Calculated properties

LiAgAu2 (space group F222) was studied in revTPSS (remark: doubtful: it includes the strain energy of another functional's geometry), where its energy of mixing from LiAg3 and LiAu3 in the I4/mmm structure equals -28.34 meV/atom.